DFT results

Within TM, ZrScCu2Si2 [No. 11] (1/1 superlattice) (remark: doubtful: it includes the strain energy of another functional's geometry) is found to have an energy of formation of -0.7 eV/atom.

YScAu2Cd2 [P4/mmm] (1 + 1 superlattice) was studied in PET-OMat-S (machine-learned potential), where its energy of formation equals -0.5 eV/atom.

Within r²SCAN+SOC, alpha-VIr [No. 65] is found to have an energy of formation of -0.6 eV/atom.

Mg2Cd2CoCu3 [No. 99] (1/1 superlattice) was studied in DFT-HSE06 (remark: doubtful: it includes the strain energy of another functional's geometry), where its energy of formation equals 0.0 eV/atom.

BaSrHgSn [No. 123] (2/2 superlattice) was studied in MS-PBEl (remark: doubtful: it includes the strain energy of another functional's geometry), where its energy of formation equals -0.6 eV/atom.

Within OFR2, BaCaAu6Ga2 [No. 99] (2/2 superlattice) (remark: doubtful: it includes the strain energy of another functional's geometry) is found to have an energy of formation of -0.5 eV/atom.

TaSeS [No. 8] was studied in rVV10, where its energy of formation equals -0.9 eV/atom.

Within DFT-r2SCAN, L12 TiIr3 [No. 221] is found to have an energy of formation of -0.8 eV/atom.

Ba4Sb2Sn2AsP [Pm] (1 + 1 superlattice) was studied in optPBE-vdW, where its energy of formation equals -0.9 eV/atom.

Au3InBiSb [Cmme] (2 + 2 superlattice) was studied in DFT-r2SCAN, where its energy of formation equals -0.1 eV/atom.

Mo2AsP [No. 25] (1/1 superlattice) was studied in RPA@r²SCAN, where its energy of formation equals -0.5 eV/atom.

Within DFT-r2SCAN, Ca2ZrSiO6 [No. 123] (2/2 superlattice) is found to have an energy of formation of -3.1 eV/atom.

Within DFT-r2SCAN, Cu2Zn2Ge [No. 164] is found to have an energy of formation of 0.0 eV/atom.

IrCd2Sn2 [P4/nbm] (2 + 2 superlattice) was studied in PET-OMat-S (machine-learned potential), where its energy of formation equals 0.0 eV/atom.

MgSc2O [No. 166] was studied in DFT-r2SCAN, where its energy of formation equals -1.6 eV/atom.

Within DFT-r2SCAN, CdHgP4 [F222] is found to have an energy of formation of -0.1 eV/atom.